compound; space group; case; method; remark; formation energy from the elements [eV per atom]; observed
ordered CoGe₀.₅Si₀.₅; P4/mmm; -; AM05; -; -0.38; -
Hf₂Pd₃AlCl₂; I4̄m2; -; SevenNet-0 (machine-learned potential); doubtful: it includes the strain energy of another functional's geometry; -0.93; -
TiTaGe₂Si₂; C2; -; LAK; doubtful: it includes the strain energy of another functional's geometry; -0.24; -
CSiO₄; Imm2; -; r²SCAN; -; -1.89; -
Rh₂CuAl₅; Pm; -; GGA-PBEsol; -; -0.55; -
Ga₃Al₄NAs₆; R3m; -; r²SCAN+rVV10; doubtful: it includes the strain energy of another functional's geometry; -0.45; -
AlBN₂; Amm2; -; LDA; doubtful: it includes the strain energy of another functional's geometry; -1.21; -
Rh2O3(II)-type indium sesquioxide; -; -; GGA-PBEsol; doubtful: it includes the strain energy of another functional's geometry; -1.58; In2O3 (Ia-3): formation enthalpy = -925.27 kJ/mol (298 K)
SnGe5; P3m1; -; LDA; doubtful: it includes the strain energy of another functional's geometry; 0.06; -
Ga2NP; P-6m2; -; MACE-MPA-0 (machine-learned potential); doubtful: it includes the strain energy of another functional's geometry; 0.28; -
lithium bismuthate; R3̄c; -; GGA-PBE; -; -1.20; -
HfSnSO; P3m1; -; LDA; -; -1.75; -
V₄MnB₂Ge; I4/mcm; -; GGA-PBE; -; -0.56; -
ordered GeZr₀.₅Hf₀.₅O₃; Pmm2; -; r²SCAN; -; -2.48; -
Li2CaSrH6; P4/mmm; -; GGA-PBEsol; -; -0.55; -
Pb₂ZrGeO₆; I4mm; Amm2 order with 100% unlike pairs; PBE+D3(BJ); -; -2.02; -
SnSb₂Se₂Te₂; R3̄m; -; r²SCAN; -; -0.10; -
NiCo2Te4; Fd-3m; -; r²SCAN; -; -0.21; -
ordered Zn₀.₇₅Cd₀.₂₅Te; P6₃mc; -; GGA-PBEsol; -; -0.39; -
HfSnSe₄; P2/m; -; optB88-vdW; -; -0.81; -
zirconium mononitride; P6̄m2; -; PET-OMAD-S (machine-learned potential); -; -1.57; ZrN (Fm-3m): formation enthalpy = -365.3 kJ/mol (298.15 K)
PbSrSn₂O₆; I4̄2m; -; MACE-MPA-0 (machine-learned potential); -; -1.96; -
Mn₂Ni₃Zn; P4/mmm; -; vdW-DF2; doubtful: it includes the strain energy of another functional's geometry; -0.15; -
LaPb3; Pm-3m; -; GGA-PBE; -; -0.42; formation enthalpy = -49.18 kcal/mol (AuCu3 type, 298 K, DTA)
WC-type hafnium mononitride; -; -; r²SCAN; doubtful: it includes the strain energy of another functional's geometry; -1.48; HfN (B1, Fm-3m): formation enthalpy = -88.2 kcal/mol (298 K)
Cs2AgBiSb2; P-4m2; -; RPBE; -; -0.37; -
Zr2N2O; I4/mmm; -; RPBE; doubtful: it includes the strain energy of another functional's geometry; -2.05; -
ordered Mg₀.₅Zn₀.₅Se; R3m; -; LDA; -; -0.93; -
Na₅LiS₆; Amm2; -; PET-MAD-S 1.6 (machine-learned potential); -; -1.02; -
tantalum tetratelluride; P4/mcc; -; LDA; -; -0.20; -
In2GaSb3; P3m1; -; LDA; -; -0.08; -
AgPb₂Sn₂; Ccc2; -; PBEsol+D3(BJ); doubtful: it includes the strain energy of another functional's geometry; 0.05; -